Computed values

Q: What does DFT-r2SCAN give for lead hafnium oxide (space group #140)?
A: The density is 10.44 g/cm³, the ⟨dNN⟩ is 2.190 Å, the a-axis length is 5.768 Å, the length of lattice vector c is 8.296 Å and the minimum Pb–neighbor distance d_min is 2.652 Å.

Q: What does DFT-PBEsol give for Ga3 V1 (space group #223) (remark: not the ground state)?
A: The density is 6.893 g/cm³.

Q: What does DFT-PBEsol give for AgInSe2 (space group R-3m)?
A: The density is 7.278 g/cm³, the ⟨dNN⟩ is 2.789 Å, the a-axis length is 3.937 Å, the length of lattice vector c is 19.41 Å and the minimum Ag–neighbor distance d_min is 2.791 Å.
Experiment gives it a = 3.947, c = 19.884 Å (α-NaFeO2 type, 300 K, metastable high-pressure phase at 1 bar). Experiment gives AgInSe2 (chalcopyrite, I-42d) a density of 5.8 g/cm³.

Task: estimate the DFT-PBE result for fluorite calcium difluoride (ε_biax = +1% in the (001) plane).
Answer: density 3.047 g/cm³, ⟨dNN⟩ 2.400 Å, min. Ca–1NN distance 2.400 Å, largest Ca–ligand distance in the first coordination shell 2.400 Å and lattice strain perpendicular to the (001) planes -0.507 %
Experiment gives unstrained CaF2 (CaF2 type, Fm-3m) a density of 3.18 g/cm³.